{"compound": "LiSc2TaO6", "space_group": "R3", "method": "optPBE-vdW", "remark": "doubtful", "hole mass (harmonic mean over directions) [m_e]": 3.262}
{"compound": "Sr4NBiO", "space_group": "I4mm", "method": "DFT (PBEsol)", "remark": "doubtful: the gap is so narrow that the bands may be inverted", "hole mass (harmonic mean over directions) [m_e]": 0.294}
{"compound": "In4GaAs2P3", "space_group": "R3m", "method": "r2SCAN meta-GGA", "hole mass (harmonic mean over directions) [m_e]": 0.119}
{"compound": "gold aluminum sulfide (AuAlS2)", "space_group": "R-3m", "method": "r2SCAN+D4", "hole mass (harmonic mean over directions) [m_e]": 0.618}
{"compound": "Al2La2O2Se3S", "space_group": "Pmc21", "method": "TASK", "hole mass (harmonic mean over directions) [m_e]": 0.578}
{"compound": "Li2Cs2SeTe", "space_group": "P4mm", "method": "DFT (PBEsol)", "hole mass (harmonic mean over directions) [m_e]": 0.800, "shear modulus (Hill average) [GPa]": 11.08, "Young's modulus (Hill average) [GPa]": 27.77, "elastic constant C11 [GPa]": 36.33, "elastic constant C12 [GPa]": 8.55}
{"compound": "cesium rubidium selenide (CsRbSe)", "space_group": "P42/mmc", "method": "mBEEF", "hole mass (harmonic mean over directions) [m_e]": 2.401}
{"compound": "BeMgGe2AsP3", "space_group": "P1", "method": "r2SCAN meta-GGA", "hole mass (harmonic mean over directions) [m_e]": 0.299, "shear modulus (Hill average) [GPa]": 45.54, "Young's modulus (Hill average) [GPa]": 114.0, "highest zone-centre vibration of the computed cell [cm⁻¹]": 518.9, "energy of mixing from MgBeGe2P4 and MgBeGe2As4 in the I-4 structure [meV/atom]": 2.611, "Poisson's ratio (Hill average)": 0.251}
{"compound": "In2S2BrI", "space_group": "Cm", "method": "DFT-LDA", "remark": "doubtful", "hole mass (harmonic mean over directions) [m_e]": 0.628}
{"compound": "cesium rubidium potassium fluoride (CsRb2KF4)", "space_group": "Imm2", "method": "r2SCAN+D3(BJ)", "remark": "doubtful", "hole mass (harmonic mean over directions) [m_e]": 3.418}
{"compound": "Cs4H4Se3S", "space_group": "Cm", "method": "r2SCAN+D3(BJ)-ATM", "hole mass (harmonic mean over directions) [m_e]": 1.172}
{"compound": "strontium yttrium gold selenide (SrYAuSe3)", "space_group": "Cmcm", "method": "r2SCAN+SOC", "hole mass (harmonic mean over directions) [m_e]": 0.396}
{"compound": "BaCaMg4Sb2Bi2", "space_group": "Cm", "method": "r2SCAN+D3(BJ)", "hole mass (harmonic mean over directions) [m_e]": 0.234}
{"compound": "Ga4Ba2TeSe7", "space_group": "Pm", "method": "DFT (PBEsol)", "hole mass (harmonic mean over directions) [m_e]": 0.737, "shear modulus (Hill average) [GPa]": 15.59, "Young's modulus (Hill average) [GPa]": 39.57, "highest zone-centre vibration of the computed cell [cm⁻¹]": 280.2, "energy of mixing from BaGa2Te4 and BaGa2Se4 in the Cccm structure [meV/atom]": 6.433, "Poisson's ratio (Hill average)": 0.269}
{"compound": "NaK2AsBr2Cl4", "space_group": "I4/mmm", "method": "HSE06 hybrid DFT", "remark": "doubtful", "hole mass (harmonic mean over directions) [m_e]": 2.257}
{"compound": "magnesium zinc cadmium oxide (Mg2Zn3CdO6)", "space_group": "P1", "method": "DFT (PBEsol)", "hole mass (harmonic mean over directions) [m_e]": 0.779, "shear modulus (Hill average) [GPa]": 35.97, "Young's modulus (Hill average) [GPa]": 98.63, "highest zone-centre vibration of the computed cell [cm⁻¹]": 552.8, "energy of mixing from MgZn2O3 and MgCd2O3 in the Cc structure [meV/atom]": 9.779, "Poisson's ratio (Hill average)": 0.371}
{"compound": "cesium lanthanum scandium sulfide (Cs3La2ScS6)", "space_group": "Cm", "method": "r2SCAN meta-GGA", "remark": "doubtful", "hole mass (harmonic mean over directions) [m_e]": 0.953}
{"compound": "Cs2TeN2", "space_group": "R-3m", "method": "r2SCAN meta-GGA", "hole mass (harmonic mean over directions) [m_e]": 1.650}
{"compound": "CdSrBaB2O6", "space_group": "Cm", "method": "mTASK", "remark": "doubtful", "hole mass (harmonic mean over directions) [m_e]": 1.409}
{"compound": "AlPS4", "space_group": "I-4", "method": "DFT (PBEsol)", "hole mass (harmonic mean over directions) [m_e]": 0.884, "shear modulus (Hill average) [GPa]": 16.35, "Young's modulus (Hill average) [GPa]": 40.05, "elastic constant C11 [GPa]": 45.75, "elastic constant C12 [GPa]": 1.02}
{"compound": "francium thallium indium chloride (FrTlInCl3)", "space_group": "Cmmm", "method": "optB88-vdW", "hole mass (harmonic mean over directions) [m_e]": 0.722}
{"compound": "NaLi3Se2", "space_group": "P-4m2", "method": "DFT (PBEsol)", "hole mass (harmonic mean over directions) [m_e]": 0.655, "shear modulus (Hill average) [GPa]": 17.95, "Young's modulus (Hill average) [GPa]": 45.36, "elastic constant C11 [GPa]": 58.67, "elastic constant C12 [GPa]": 19.23}
{"compound": "NaBrF2", "space_group": "P63/mmc", "method": "DFT (PBEsol)", "hole mass (harmonic mean over directions) [m_e]": 1.315}
{"compound": "lithium cadmium aluminum oxide (LiCd2AlO4)", "space_group": "I-42m", "method": "r2SCAN meta-GGA", "remark": "doubtful", "hole mass (harmonic mean over directions) [m_e]": 2.984}